vacancy-ordered double perovskite ZrRb2Cl6 in Fm-3m by PBE → net magnetization 0.00 Bohr magnetons per atom